formula	symmetry	system	functional	remark	result
PbAs2S4	R-3m	-	r2SCAN+rVV10	-	minimum optical phonon frequency ω_min at the Γ point (imaginary modes negative) -59.40 cm^-1
lithium magnesium hydride Li₂MgH₄	I4/mmm	-	PBEsol	-	minimum optical phonon frequency ω_min at the Γ point (imaginary modes negative) -320.0 cm^-1
RbK4AgO2Te	P4/mmm	-	HSE06	-	directionally averaged hole effective mass (harmonic mean) 1.396 mₑ; alloy formation enthalpy from the P4/mmm parent compounds Rb₅AgO₂Te and K₅AgO₂Te 0.480 meV/atom
calcium aluminum tin oxide CaAl₂SnO₆	R3	-	MGGAC	doubtful	directionally averaged hole effective mass (harmonic mean) 2.615 mₑ
vanadium iron fluoride VFeF₆	R3̄	-	PET-OMat-S (machine-learned potential)	-	volume 14 Å³/atom
intermetallic MgAgCu	P4/nmm	-	PBEsol	doubtful: it relaxed to a cell whose proportions differ from the given one's by over 8%	minimum optical phonon frequency ω_min at the Γ point (imaginary modes negative) 88.08 cm^-1
zirconium titanium aluminum silicide Zr₃Ti₃Al₂Si	P6̄2m	at the lattice parameters of Zr₃Ti₃Sn₂Si	HISS	-	computed band gap 0.0 eV
Y₂MgGeO₆	R3̄	-	SevenNet-l3i5 (machine-learned potential)	-	elastic stiffness constant C44 45.46 GPa; ν_VRH 0.307; longitudinal acoustic velocity (polycrystalline average) 6.048 km/s; S-wave velocity of the polycrystalline material 3.190 km/s; Θ_D (elastic) 471.7 K